{"compound": "ordered ZnSe₀.₅S₀.₅", "space_group": "R3m", "method": "G0W0 with spin-orbit coupling", "calculated energy gap [eV]": 2.89}
{"compound": "Na2TiOS2", "space_group": "P21/c", "method": "r²SCAN+rVV10", "bulk modulus B [GPa]": 34}
{"compound": "B1 Si3 Zr5", "space_group": "P6₃/mcm", "system": "spin-orbit: if heavy", "method": "phonons alone in r²SCAN, at 300 K", "phonon contribution to the electrical resistivity at 300 K [μΩ cm]": 109.10, "electron MFP at 300 K [nm]": 2.1}
{"compound": "(1 0 0) Be2 Cu1 surface", "space_group": "Fd3̄m", "method": "r2SCAN meta-GGA", "WF [eV]": 4.85}